Formula  System  Method  Remark  Result
slab of Si0.5Ge0.5(100)-(2×1) with each dimer atom capped by a single H and HF subsequently added at an areal density of 2.4 nm⁻²  recoil ejection of GeH2 from the surface, kick along the outward normal to the group GeH2 as a whole, which has 1 Ge-Si and 1 Ge-Ge bonds to the surface and whose Ge lies 2.98 Å below the highest atom, 1.22 nm² cell at 0 K, one trajectory after a recoil of 5.64 eV  r²SCAN molecular dynamics  -  change in GeH2 height from 0 to 323.8 fs 3.51 angstrom
Ti-doped antipolar orthorhombic Pbca ZrO2 with 6.25% of the cation sites occupied by Ti  epitaxially strained to the (001) plane of the polar phase at 0% biaxial strain, in its own lowest-energy orientation, single Zr30Ti2O64 SQS  LDA  not checked against measurements  ΔE relative to the polar Pca2_1 film -10.7 meV per formula unit